Compound	Symmetry	Theory	Remark	Formation energy [eV/atom]
BPt2	P63/mmc	RPA@r2SCAN	-	-0.15
MgN2Ta	R-3m	PBEsol	-	-1.21
ordered CdS0.5Se0.5	I-42d	r2SCAN+D4	-	-0.80
CaLu2NSb	P4/mmm	PBEsol	-	-1.05
AsBa2	Fm-3m	LDA	-	-0.92
ordered Na0.5Rb0.5Au	P4/mmm	PET-OMAD-S (machine-learned potential)	-	-0.09
ZnPtAs	F-43m	r2SCAN	-	-0.37
CLa	I4/mmm	HSE06	doubtful: it includes the strain energy of another functional's geometry	0.34
AlGeY	P-6m2	LDA	-	-0.69
NTi4	Pm-3m	r2SCAN	-	-0.84
Heusler AlTiZr2	-	HSE06	doubtful	-0.30
H2HfSe	R-3m	HSE06+D3(BJ)	-	-0.89
Ca2Ge3	C2/m	r2SCAN+rVV10	-	-0.35
CaCdSi	P4/nmm	AM05	doubtful: it includes the strain energy of another functional's geometry	-0.33
BaHgP2Sr	Cmc21	r2SCAN	-	-1.03
ordered InP0.4Sb0.6	I-4m2	PBEsol	-	-0.08